derived from diffusion Monte Carlo on cohesion (with LDA's fixed nodes) and from the RPA on formation and cohesion (on r2SCAN's orbitals) predicts that SiB₂CS₂ [R3̄m] has a RPA underestimate of E_coh of 0.31 eV atom⁻¹.